{"compound": "BaOsF6", "space_group": "R-3", "method": "HSE06", "calculated bandgap energy [eV]": 2.18}
{"compound": "C4H12F4O2Se2Sn2", "space_group": "P-1, No. 2", "system": "at a pressure of 8 GPa", "method": "HSE06+D3(BJ)", "calculated bandgap energy [eV]": 4.42}
{"compound": "TlIBr6", "space_group": "P-1", "system": "on the lattice of KIBr6", "method": "RS-DDH", "calculated bandgap energy [eV]": 2.91}
{"compound": "tetragonal calcium titanate", "space_group": "I4/mcm, No. 140", "system": "sheared by +0.75% between the [100] and [001] axes", "experiment": "unstrained CaTiO3 (Pnma): band gap 3.4 eV (ceramic, approximate)", "method": "SCAN+rVV10", "calculated bandgap energy [eV]": 2.75}
{"compound": "Ga4Al4Sb5As3", "space_group": "P3m1, No. 156", "method": "r2SCAN0", "calculated bandgap energy [eV]": 1.03}
{"compound": "hexagonal Ni2In", "space_group": "P63/mmc, No. 194", "method": "OFR2", "calculated bandgap energy [eV]": 0.00}
{"compound": "Nb4TaC4", "space_group": "I4/m, No. 87", "method": "r2SCAN", "calculated bandgap energy [eV]": 0.00}
{"compound": "Hf4Pd4BiSb3", "space_group": "Fmm2, No. 42", "method": "HSE06+D3(BJ)", "calculated bandgap energy [eV]": 0.00}